A silicon-on-gallium substitution (SiGa) in a sheet of GaSe (1 out of 18) was studied in DFT (PBEsol), where its length of lattice vector a equals 3.775 angstrom, its z_max − z_min of the atomic positions equals 4.842 angstrom, its ⟨d_NN⟩ (dopant site, 4-fold coordination) equals 2.378 angstrom and its relative change in area per atom equals 0.908 %. Within DFT (PBEsol), an iron-on-cobalt substitution (FeCo) in Co3NiSi8 [#221] (1 out of 6) is found to have a length of lattice vector a of 5.326 angstrom, a ⟨d_NN⟩ (dopant site, 8-fold coordination) of 2.293 angstrom and a lattice volume change on a per-atom basis of 0.204 %. A chlorine-on-sulfur substitution (ClS) (site 2 of 3) in Hf2S6Zr [#164] (1 out of 24) was studied in PBE+D3(BJ), where its length of lattice vector a equals 3.601 angstrom, its unit-cell edge length c equals 17.30 angstrom, its ⟨d_NN⟩ (dopant site, 3-fold coordination) equals 2.646 angstrom and its lattice volume change on a per-atom basis equals -0.154 %. Within DFT (PBE), an oxygen-on-nitrogen substitution (ON) (next to 3 Ga and 3 Y) in GaN3ScY [#156] (biaxial ε_∥ = -3% on (0001), doping level 1/12) is found to have a length of lattice vector a of 3.170 angstrom, a unit-cell edge length c of 7.929 angstrom, a ⟨d_NN⟩ (dopant site, 6-fold coordination) of 2.319 angstrom and a lattice volume change on a per-atom basis of 0.581 %. P substituting for S (next to 3 Sn) in HfSn2S6 [C2/m] (1 in 18) was studied in PBE+D3(BJ), where its length of lattice vector a equals 12.81 angstrom, its unit-cell edge length b equals 3.661 angstrom, its unit-cell edge length c equals 8.607 angstrom, its ⟨d_NN⟩ (dopant site, 3-fold coordination) equals 2.594 angstrom and its lattice volume change on a per-atom basis equals -2.115 %. Au2Ge [#141] was studied in DFT (r2SCAN) (remark: doubtful: the k-mesh, or the interpolation on it, may be too coarse), where its length of lattice vector a equals 5.575 angstrom, its unit-cell edge length c equals 7.585 angstrom and its average distance from each atom to its closest neighbor equals 2.879 angstrom. An antimony-on-selenium substitution (SbSe) (site 2 of 8) in Hf5S2Se8 [#156] (12.5% Sb substitution) was studied in PBE+D3(BJ), where its length of lattice vector a equals 3.665 angstrom, its unit-cell edge length c equals 30.72 angstrom, its ⟨d_NN⟩ (dopant site, 3-fold coordination) equals 3.016 angstrom and its lattice volume change on a per-atom basis equals 0.181 %. Within DFT (PBEsol), Bi substituting for Mg in perovskite KMgF3 [Pm-3m] (12.5% Bi) is found to have a length of lattice vector a of 4.112 angstrom, a ⟨d_NN⟩ (dopant site, 6-fold coordination) of 2.271 angstrom and a lattice volume change on a per-atom basis of 9.841 %. A tellurium-on-sulfur substitution (TeS) in FeLi2P2S6 [#149] (16.7% Te substitution) was studied in DFT (PBEsol), where its length of lattice vector a equals 6.062 angstrom, its unit-cell edge length c equals 6.641 angstrom, its mean shortest interatomic distance from the doping site equals 2.422 angstrom and its lattice volume change on a per-atom basis equals 8.358 %. Within DFT (PBE), a hafnium-on-zirconium substitution (HfZr) (next to 6 C) in CNZr2 [#123] (4.17% Hf substitution) is found to have a length of lattice vector a of 3.287 angstrom, a unit-cell edge length c of 13.98 angstrom, a ⟨d_NN⟩ (dopant site, 6-fold coordination) of 2.332 angstrom and a lattice volume change on a per-atom basis of -0.148 %. Within DFT (r2SCAN), a nickel-on-silicon substitution (NiSi) in AsCuSiZr [#129] (25% Ni substitution) is found to have a length of lattice vector a of 3.662 angstrom, a unit-cell edge length c of 9.540 angstrom, a ⟨d_NN⟩ (dopant site, 8-fold coordination) of 2.698 angstrom and a lattice volume change on a per-atom basis of -1.170 %. Ga substituting for Al (site 2 of 4) in TiTaAl4 [Amm2] (1 in 24) was studied in DFT (PBEsol), where its length of lattice vector a equals 3.969 angstrom, its unit-cell edge length b equals 3.895 angstrom, its unit-cell edge length c equals 12.15 angstrom, its ⟨d_NN⟩ (dopant site, 12-fold coordination) equals 2.797 angstrom and its lattice volume change on a per-atom basis equals -0.111 %. Within DFT (PBEsol), a slab model of the (001) surface of HNi (film thickness ~11 Å) is found to have a length of lattice vector a of 2.595 angstrom and a z_max − z_min of the atomic positions of 9.524 angstrom. Zr3Cu4Si2 [P31m] was studied in DFT (PBEsol), where its length of lattice vector a equals 6.287 angstrom and its unit-cell edge length c equals 3.955 angstrom. A scandium-on-tantalum substitution (ScTa) in Ge2Si2TaTi [#5] (1 out of 6) was studied in DFT (PBEsol), where its length of lattice vector a equals 4.902 angstrom, its unit-cell edge length b equals 8.424 angstrom, its unit-cell edge length c equals 4.990 angstrom, its ⟨d_NN⟩ (dopant site, 14-fold coordination) equals 2.897 angstrom and its lattice volume change on a per-atom basis equals 0.804 %. Sb substituting for Zr in HfTiZr2O8 [C222] (1 in 6) was studied in DFT (r2SCAN), where its length of lattice vector a equals 5.589 angstrom, its unit-cell edge length b equals 10.38 angstrom, its unit-cell edge length c equals 5.595 angstrom, its ⟨d_NN⟩ (dopant site, 6-fold coordination) equals 2.055 angstrom and its lattice volume change on a per-atom basis equals 0.028 %.